Simulation summary

Crystal & Space group & Functional & Theoretical band gap [eV] \\
\hline
RhPt8Al2 & C2/m & hybrid DFT (HSE06) & 0.0 \\
CdZn4Se4Te & Imm2 & HSEsol & 1.4 \\